First-principles data

SCAN+rVV10 predicts that TaTiVN3 (No. 143) (remark: doubtful: it includes the strain energy of another functional's geometry) has a ΔHf of -1.42 eV atom⁻¹.
DFT-r2SCAN predicts that AlGaSeS (No. 6) (remark: doubtful: it includes the strain energy of another functional's geometry) has a ΔHf of -0.85 eV atom⁻¹.
optB88-vdW predicts that V8NiPd2Pt (No. 12) (remark: doubtful: it includes the strain energy of another functional's geometry) has a ΔHf of -0.19 eV atom⁻¹.
SevenNet-0+D3(BJ) (machine-learned potential) predicts that SrCaPd2O6 (No. 38) (remark: doubtful: it relaxed to a cell whose proportions differ from the given one's by over 8%) has a ΔHf of -1.53 eV atom⁻¹.
DFT-PBEsol gives SrMg2Ag3 (No. 191) a ΔHf of -0.21 eV atom⁻¹.
TM gives AgH3NI (No. 11) a ΔHf of -0.34 eV atom⁻¹.
DFT-r2SCAN gives Li2PbGeTe2SSe (No. 8) a ΔHf of -0.73 eV atom⁻¹.
DFT-PBEsol predicts that Hf2IrAl3 (R-3m) has a ΔHf of -0.70 eV atom⁻¹.